Simulation summary

r²SCAN ΔSCF gives Te_Si–Te_Si in c-Si (charge 0, atom: Te with 6 Si at 2.58 to 3.30 Å and 1 Te at 3.32 Å, part of the defect) (remark: such values missed their lab check, which had only other elements; one k-point can split like atoms by about 0.3 eV) an initial-state term of ΔEB(Te 3d) (reference: Te on the Si site, defect charge +2) of -1.97 eV.